Calculated properties

| crystal | symmetry | theory | result |
|---|---|---|---|
| monoclinic BiAsO<sub>4</sub> | #14 | r2SCAN | elastic constant (C11) 207 GPa; elastic constant (C12) 54.4 GPa; elastic constant (C13) 56.0 GPa; elastic constant (C22) 107 GPa; elastic constant (C23) 64.6 GPa; elastic constant (C33) 157 GPa |
| CdMoO2(PO4) | P21/c, #14 | r²SCAN+U | elastic constant (C11) 147 GPa; elastic constant (C12) 83.0 GPa; elastic constant (C13) 86.7 GPa; elastic constant (C22) 180 GPa; elastic constant (C23) 98.8 GPa; elastic constant (C33) 188 GPa |
| tetragonal BiSrSb<sub>2</sub> | #123 | r²SCAN+rVV10 | elastic constant (C11) 61.2 GPa; elastic constant (C12) 40.5 GPa; elastic constant (C13) 47.3 GPa; elastic constant (C33) 66.9 GPa; elastic constant (C44) 25.8 GPa; elastic constant (C66) 7.9 GPa |
| monoclinic In<sub>2</sub>Au<sub>3</sub>Pd<sub>2</sub> | #12 | r2SCAN | elastic constant (C46) 2.8 GPa |
| orthorhombic MnCs<sub>2</sub>Se<sub>2</sub> | #72 | r²SCAN+rVV10 | elastic constant (C11) 31.8 GPa; elastic constant (C12) 16.8 GPa; elastic constant (C13) 14.5 GPa; elastic constant (C22) 39.7 GPa; elastic constant (C23) 8.6 GPa; elastic constant (C33) 50.2 GPa |
| monoclinic Mn<sub>2</sub>ZnO<sub>4</sub> | #8 | r²SCAN+U | elastic constant (C44) 58.7 GPa; elastic constant (C55) 48.4 GPa; elastic constant (C66) 64.7 GPa; elastic constant (C15) -16.0 GPa; elastic constant (C25) 22.2 GPa; elastic constant (C35) 6.1 GPa |
| orthorhombic Sn<sub>2</sub>CuEu | #63 | r2SCAN | elastic constant (C44) 40.1 GPa; elastic constant (C55) 39.1 GPa; elastic constant (C66) 25.1 GPa |
| monoclinic SnZnSbAs | #9 | r²SCAN+rVV10 | elastic constant (C44) 40.7 GPa; elastic constant (C55) 40.8 GPa; elastic constant (C66) 20.3 GPa; elastic constant (C15) 0.1 GPa; elastic constant (C25) -0.2 GPa; elastic constant (C35) -0.2 GPa |
| monoclinic CuNiLa<sub>2</sub> | #11 | r2SCAN | elastic constant (C46) 0.3 GPa |
| rhombohedral RhYBa<sub>3</sub>O<sub>6</sub> | #167 | r2SCAN | elastic constant (C11) 173 GPa; elastic constant (C12) 77.2 GPa; elastic constant (C13) 63.4 GPa; elastic constant (C33) 236 GPa; elastic constant (C44) 52.5 GPa; elastic constant (C14) 6.0 GPa |
| LaMoO4 | Cmcm | r²SCAN+U | elastic constant (C11) 221 GPa; elastic constant (C12) 31.8 GPa; elastic constant (C13) 45.4 GPa; elastic constant (C22) 146 GPa; elastic constant (C23) 72.1 GPa; elastic constant (C33) 106 GPa |
| tetragonal BiIn<sub>2</sub>Pd<sub>2</sub> | #127 | r2SCAN | elastic constant (C11) 135 GPa; elastic constant (C12) 95.8 GPa; elastic constant (C13) 76.3 GPa; elastic constant (C33) 141 GPa; elastic constant (C44) 32.1 GPa; elastic constant (C66) 20.7 GPa |